Simulation summary

Within HSE06 on r2SCAN geometries, an In atom (neighbours O at 2.05, 2.09, 2.11, 2.13 and 2.16 Å; nearest metal Zn at 3.07 Å; 2.3 Å from the defect) at an O vacancy (charge +2; the missing O was bonded to 3 In and 1 Ga; nearest metals In at 2.2 Å, In at 2.3 Å, Ga at 2.3 Å, In at 2.7 Å and In at 3.4 Å) in amorphous InGaZnO4 generated with a cooling rate of 270 K/ps (remark: such values missed their lab check, which had only other elements; a learned potential made the glass; the structure isn't a minimum in HSE06) is found to have a ¹¹⁵In NQCC (C_Q) of 303 MHz and a quadrupole asymmetry parameter η of 0.28.